Simulation summary

1. cubic Sr3LaAs3 (P213): r2SCAN+rVV10 calculated Eg 1.40 eV
2. tetragonal La2Pd4SbAs3 (P-4m2): DFT-HSE06 calculated Eg 0.00 eV
3. trigonal TiSnS2 (P3m1): DFT-HSE06 calculated Eg 0.00 eV
4. rhombohedral CaPb2I6 (R-3m): DFT-HSE06 calculated Eg 3.09 eV